Calculated properties

| Compound | Space group | Case | Theory | Remark | Result |
|---|---|---|---|---|---|
| GeS2 | Fdd2 | substitutional iridium impurity at the germanium site (site 1 of 2), 8.33% Ir doping | r2SCAN | - | M_tot per cell 1 Bohr magnetons; largest local magnetic moment (spin contribution) 0.388 Bohr magnetons |
| Hf3Zr2N4 | C2/m | (110) surface, 12.1 Å film | vdW-DF-C09 | - | density of electronic states g(E) within roughly 0.2 eV on either side of the Fermi level 0.522 states/eV per atom |
| ZnO2 | Pa-3 | substitutional cadmium impurity at the zinc site, 1 out of 16 | HSE06 | - | lattice constant a 4.913 Å; ⟨d⟩ from the doped site to its 6 NNs 2.256 Å; relative change in volume per atom 1.714 % |
| SrMnSi | - | (100) film, about 10 Å thick (on the ordered crystal's own axes), with La for the outermost Sr | optPBE-vdW | doubtful | density of electronic states g(E) within roughly 0.2 eV on either side of the Fermi level 0.779 states/eV per atom; spin polarisation of the electronic states near the Fermi level -12.56 %; largest local magnetic moment (spin contribution) 1.946 Bohr magnetons |
| Sc2InN (001) | Cmcm | t_film = 11.2 Å | MS1 | doubtful: it includes the strain energy of another functional's geometry | surface formation energy 1.04 J m⁻² |
| Ti3Se4 | P63/m | substitutional nitrogen impurity at the selenium site (6-fold site), 12.5% N doping | LDA | - | density of electronic states g(E) within roughly 0.4 eV on either side of the Fermi level 0.588 states/eV per atom |
| TiNbCN (100) | C2/m | t_film = 8.7 Å | HSE06 | doubtful: it includes the strain energy of another functional's geometry | surface formation energy 1.52 J m⁻² |
| Zr4V3N7 | R3m | - | SOGGA11 | - | density of electronic states g(E) within roughly 0.4 eV on either side of the Fermi level 0.577 states/eV per atom |
| Fe3Ir | R-3m | neutral iron monovacancy, 32-atom supercell, Fe-rich conditions | PBEsol | - | ΔE_f 1.99 eV |
| L21 MnFe2Al (110) | - | t_film = 7.9 Å | PBEsol | not the ground state | calculated band-gap energy 0.00 eV |
| Y2C electride | R-3m | (11-20) surface, 8.9 Å film | SG4 | doubtful: it includes the strain energy of another functional's geometry | surface formation energy 1.44 J m⁻² |
| ordered Rb0.5K0.5AgTe (11-20) | P-3m1 | t_film = 9.5 Å | WC | - | electron affinity (EA) 2.54 eV |